Compound & Case & Functional & Remark & Preferred charge state in the p-type limit (Fermi level at the GaAs VBM) [e] & Stable charge q at the GaAs conduction-band edge Fermi level position [e] \\
\hline
vacant Ga site near the interface of Al2O3 on a GaAs(001) substrate with Ga termination & interface 1, upper (001) surface of GaAs, cation-terminated, adjoining Al2O3: site 3.2 Å within GaAs, bonded to 4 As & HISS & one site in one model; shallow levels aren't counted; includes a wider rearrangement of the stack; the defect moves or rebonds away from this site & 3 & -3 \\